Calculated properties

amorphous Sb11Se82S7
functional: r2SCAN+rVV10
mean coordination: 2.120
formation energy: 0.018 eV/atom

amorphous As–Sb–Se (16 at.% As, 8 at.% Sb and 76 at.% Se)
functional: a learned potential
remark: the network and its density may be an artifact of the potential
mean coordination: 2.253

amorphous Sb–Te (24 at.% Sb and 76 at.% Te)
functional: r2SCAN+rVV10
mean coordination: 2.395
mean bond length: 2.847 Å

amorphous Si–Sb–Se–S (7 at.% Si, 12 at.% Sb, 70.5 at.% Se and 10.5 at.% S)
functional: a learned potential
remark: the network and its density may be an artifact of the potential
mean coordination: 2.269